Calculated properties

WC run on hcp Co in P63/mmc, (0001) surface, 6.0 Å film finished: net moment = 1.67 μB/atom
r2SCAN run on Fe3Co2 in #69, (010) facet, 7.9 Å film finished: net moment = 2.38 μB/atom